one-shot HSE06 on r2SCAN+rVV10 orbitals and geometries gives an unsupported 6-cation-layer (111) slab cleaved from ferroelectric o-HfO2 (Pca21) (c-polarized, +P face with 1 extra OH⁻ and −P face with 1 extra H⁺, doped 2 Y for Hf with 1 O vacancy per 45 Å² cell, dopants central) (remark: not checked against measurements) a doping reaction energy (reactant: bixbyite Y2O3, by-product: monoclinic HfO2) of 0.320 eV per Y. one-shot HSE06 on r2SCAN+rVV10 orbitals and geometries predicts that an unsupported (101) nanosheet comprising 6 cationic layers of t-ZrO2 (P42/nmc) (indexed on a 3.6 × 3.6 × 5.2 Å cell, with 2 H2O taken up on each face, doped with 2 Y for Zr and 1 O vacancy per 45 Å² cell, dopants in the outermost cation layer) (remark: not checked against measurements) has a doping reaction energy (reactant: bixbyite Y2O3, by-product: monoclinic ZrO2) of -0.631 eV per Y.